compound & system & theory & remark & result \\
\hline
α-cristobalite SiO$_2$ (101) with silanol number α$_{OH}$ = 4.9 nm⁻² (single silanols) & C atom (in C4H10O2Sb; bonded to 2 H, O and C; C-O 1.44 Å, C-C 1.51 Å) of the adsorbed product of the step O-H* + Sb(OEt)3 → O-Sb(OEt)2* + EtOH, coverage 0.61 per nm² & HSE06 ΔSCF on r²SCAN+rVV10 geometries & its lab check passed, but had no case like this; the product may have lower forms; less sure, as electrons probably drifted into a level that the hole pulls down & binding energy E$_b$ of the carbon 1s level with respect to the vacuum level of the surface without adsorbates (calibrated to one measured line) 291.99 eV \\
amorphous Al2O3 with 7.2 OH per nm² & C atom (in a molecule with no bond to the surface; bonded to H, 2 C and Ru; C-C 1.43 to 1.51 Å, C-Ru 2.24 Å; one of 2 alike) of intact adsorbed tricarbonyl(1,3-cyclohexadiene)ruthenium, coverage 0.90 per nm² & PBEsol ΔSCF on r²SCAN+rVV10 geometries & its lab check passed, but had no case like this; one small patch, and a learned potential made the glass; the surface is metastable, as it has a lower form & binding energy E$_b$ of the carbon 1s level with respect to the vacuum level of the surface without adsorbates (calibrated to one measured line) 289.98 eV \\
clean Ta(110) & C atom (bonded to 3 H and Si, and to Ta of the surface) of intact adsorbed SiMe3(NHSiMe3), coverage 0.81 per nm² & PBEsol ΔSCF on r²SCAN+rVV10 geometries & its lab check passed, but had no case like this & C 1s core-level binding energy (CLBE, Fermi-level reference, aligned to one measured peak) 284.08 eV \\
bare 4H-SiC(11-20) & surface C atom (bonded to 3 Si, and to Zn of the adsorbate; level with the adsorbate-free surface's top heavy atom; one of 2 alike) beside reacted ZnEt2 (split into C2H5Zn (on C and Si) and C2H5 (on Si)), coverage 0.93 per nm² & r²SCAN ΔSCF on r²SCAN+rVV10 geometries & its lab check passed, but had no case like this; other products may be lower & binding energy E$_b$ of the carbon 1s level with respect to the vacuum level of the surface without adsorbates (calibrated to one measured line) 287.74 eV; C 1s BE shift from the substrate signal -0.07 eV; initial-state component of the C 1s binding energy shift with respect to the substrate line 0.04 eV; relaxation contribution to the C 1s chemical shift with respect to the substrate peak -0.11 eV \\
fluorinated m-HfO$_2$(001) with 7.6 bridging F/nm² & C atom (bonded to 3 H and Si; one of 3 alike) of intact adsorbed SiMe3(NMe2), coverage 0.95 per nm² & HSE06 ΔSCF on r²SCAN+rVV10 geometries & its lab check passed, but had no case like this; one of several forms of this termination; the surface is metastable, as it has a lower form & binding energy E$_b$ of the carbon 1s level with respect to the vacuum level of the surface without adsorbates (calibrated to one measured line) 289.69 eV \\
hydroxylated m-ZrO$_2$(-111) at a bridging OH coverage of 4.5 nm⁻² & C atom (bonded to 3 H and N; one of 6 alike) of intact adsorbed SiH(NMe2)3, coverage 0.75 per nm² & r²SCAN ΔSCF on r²SCAN+rVV10 geometries & its lab check passed, but had no case like this; a bond of the surface opens & binding energy E$_b$ of the carbon 1s level with respect to the vacuum level of the surface without adsorbates (calibrated to one measured line) 290.54 eV \\
β-Si3N4(0001) with 6.0 OH and 6.0 NH per nm² & C atom (bonded to 3 H and Al; one of 2 alike) of intact adsorbed AlMe2(OiPr), coverage 0.67 per nm² & PBEsol ΔSCF on r²SCAN+rVV10 geometries & its lab check passed, but had no case like this; the surface is metastable, as it has a lower form & binding energy E$_b$ of the carbon 1s level with respect to the vacuum level of the surface without adsorbates (calibrated to one measured line) 288.52 eV \\
clean Pt(111) & C atom (bonded to 3 H and C) of intact adsorbed EtSH, coverage 0.94 per nm² & r²SCAN ΔSCF on r²SCAN+rVV10 geometries & its lab check passed, but had no case like this & C 1s core-level binding energy (CLBE, Fermi-level reference, aligned to one measured peak) 284.37 eV \\